Task: estimate the HSE06@PBE result for HfSi2N4 (space group R3m).
Answer: computed band gap 3.5 eV

Q: What does LDA give for the (11-20) surface of GaInAsBi (space group P3m1) (6.5 Å film)?
A: The surface energy is 0.5 J/m2.

Task: estimate the LDA result for a Li_i⁰ center in MoWSeTe3 (space group P3m1) (24-atom cell) (remark: doubtful).
Answer: net spin moment of the cell 0.217 μB and largest spin moment on one atom 0.059 μB

Q: What does PBE+D3(BJ) give for NaLiAg6I8 (space group F-43m)?
A: The hole mass (harmonic mean over directions) is 0.547 m_e.

Q: What does r2SCAN give for a C_i⁰ center in CaMg14Mn intermetallic (space group Amm2) (32-atom cell)?
A: The density of states within about 0.4 eV of the Fermi level is 0.427 states/eV per atom, the spin polarisation near the Fermi level is -5.48 % and the largest spin moment on one atom is 4.126 μB.

Q: What does PET-OMat-S+D3(BJ) (machine-learned potential) give for the scandium yttrium nitride ScYN2 (space group C2)?
A: The energy of formation is -2.0 eV/atom.

Task: estimate the LDA result for a neutral I-on-Cl antisite in Cs2ClI (space group R-3m) (28-atom cell, from the pure elements).
Answer: defect formation energy 0.7 eV

Q: What does LDA give for manganese(II) molybdate (space group P2/c) (remark: not the ground state; doubtful: the moment doesn't fit the electron count, so bands are partly filled on this k-mesh)?
A: The largest spin moment on one atom is 2.081 μB.